Simulation summary

Crystal	Space group	experiment	Theory	Static k value
Lu4As2O9	P1, No. 1	-	r²SCANh	8.7
α-SmB3O6	-	-	hybrid DFT (HSE06)	8.6
CaMgF4	P21/c, No. 14	-	DFT (r2SCAN)	7.4
CdAlSbTe	Pmn21, No. 31	-	HSEsol	10.8
BaZn2O3	Pna21, No. 33	-	DFT (r2SCAN)	13.6
Hg3BeTe4	P-43m	-	r²SCAN+rVV10	18.8
CaZnF4	I41/a, No. 88	-	r²SCAN+rVV10	13.4
YCu3Se3	R-3	-	DFT (r2SCAN)	16.6
Tl2MnSnSe4	I-42m, No. 121	-	r²SCAN+rVV10, with PBEsol+U's ε∞	26.6
TmCuSe2	P3m1, No. 156	-	r²SCANh	14.0
KSmPdO3	C2/m, No. 12	-	hybrid DFT (HSE06)	12.6
ordered GeSe0.875S0.125	P-1, No. 2	-	r²SCAN+rVV10	18.9
CuInGeS4	I-4	-	r²SCAN+rVV10	9.4
La4Ga2O9	P21/c	-	hybrid DFT (HSE06)	16.1
V2O5	P4/n, No. 85	V2O5 (Pmmn): static permittivity 13.84	HSEsol	31.3
Li2MnSnSe4	Pc	-	r²SCAN, with PBEsol+U's ε∞	8.2
Mg3V2O8	Cmce, No. 64	static permittivity 9.4 (ceramic, microwave frequency)	DFT (r2SCAN)	9.0
ZnBe2Te3	Cc, No. 9	-	r²SCANh	8.8
Rb2W(O2)4	R-3c	-	r²SCANh	6.5
Ca3Al2O6	I4/mmm	Ca3Al2O6 (Pa-3): static permittivity 14.5 (ceramic, microwave frequency, sintered at 1425 C)	PBE0	15.9
CsYO2	P63/mmc, No. 194	-	r²SCANh	15.5
ZrSi2O6	C2/c, No. 15	-	hybrid DFT (HSE06)	7.2
olivine-type Cd2GeO4	-	-	DFT (r2SCAN)	9.1
alpha-Sr2V2O7	P-1	-	hybrid DFT (HSE06)	11.1
GaS2	P-1, No. 2	-	r²SCAN+D4	8.4
ordered MgGeAs1.5P0.5	C2, No. 5	-	r²SCANh	11.0
Na8Si7O18	R-3m, No. 166	-	DFT (r2SCAN)	7.8
Cd3BeS4	I-42m, No. 121	-	DFT (r2SCAN)	9.1
wollastonite-1A (CaSiO3)	-	static permittivity 6 (wollastonite, at 10 kHz)	r²SCANh	6.8
CaV3O8	P21/m, No. 11	-	PBEsol+U	25.7
Rb2Mo3O10	C2/c, No. 15	-	r²SCANh	7.6
Pb5Sb8S17	C2/c	static permittivity 180 (295 K, at 10 GHz)	r²SCAN+rVV10	41.0